Simulation summary

According to LAK on r2SCAN geometries, an O atom (bonded to 1 In and 3 Zn; 2.69 Å from the defect) at an O vacancy (charge +2; the missing O was bonded to 1 Ga and 2 Zn; nearest metals Zn at 2.1 Å, Zn at 3.1 Å, Zn at 3.3 Å, Zn at 3.4 Å and In at 3.4 Å) in low-density a-InGaZnO4 (ρ = 5.24 g/cm³) (remark: such values missed their lab check; a learned potential made the glass; includes a lasting rearrangement of the glass) has a quadrupole coupling C_Q of ¹⁷O of 3.36 MHz.